ωB97M-V//ωB97X-D3(BJ) run on the gas-phase dissociative ionization e⁻ + MoCl5(OSiMe3) → MoCl4(OSiMe3)⁺ + Cl + 2 e⁻ (remark: not checked against measurements) finished: 0 K thermochemical threshold energy = 9.70 eV
r2SCAN+rVV10 run on OH-covered bixbyite In2O3(111), bridging OH site density 3.4 per nm², reaction O-SnCl3* + H2O → O-SnCl2(OH)* + HCl (co-reactant's ligand exchange; following O-H* + SnCl4 → O-SnCl3* + HCl; the grafted Sn is bonded to one O and one OH of the surface), 1.78 nm² surface cell finished: bond distance of the new Sn-O bond in the product state = 1.99 Å